Computed values

With r²SCAN, we obtain for Ru at the grain boundary of a Σ7 (321)[-111] symmetric tilt bicrystal of bcc Mo (Mo-site substitution, solute areal density 2.69 nm⁻²) (remark: the solute changed the boundary's structure) a nearest-neighbor Ru-Mo distance (shortest) of 2.48 angstrom, a net atomic charge of the Ru solute from Bader analysis of -0.96 e and a GB expansion along the plane normal, referenced to the clean GB of -0.09 angstrom.